DFT results

At the PBEsol (partly with r²SCAN force constants) + T-matrix and Boltzmann transport level, a F dopant on a C site (F_C) in 4H-silicon carbide (4H polytype, hexagonal (h) C site, neutral, 1 unpaired electron, F relaxed off the site, 1e20 defects/cm³, averaged over directions) (remark: the same calculation in r2SCAN missed its lab check; leaves out scattering by the defect's spin or reorientation; may not be converged in the phonon mesh; from a small supercell, whose images affect the defect strongly; rough, as an atom is too loosely held to be harmonic) shows a 300 K lattice thermal conductivity with phonon MFPs boundary-limited to 20 nm of 23.1 W/(m·K), a 300 K lattice thermal conductivity with phonon MFPs boundary-limited to 100 nm of 44.1 W/(m·K) and a 300 K lattice thermal conductivity with phonon MFPs boundary-limited to 1000 nm of 65.9 W/(m·K).